First-principles data

PBEsol predicts that Pb<sub>3</sub>SeTe<sub>2</sub> (space group Cmmm, orthorhombic) (at 8 GPa) has a theoretical band gap of 0.00 eV.
r2SCAN predicts that MoPd<sub>4</sub> (space group I4/m, tetragonal) (+1% biaxial strain in the (001) plane) has a mean atomic volume of 15.0 A^3/atom.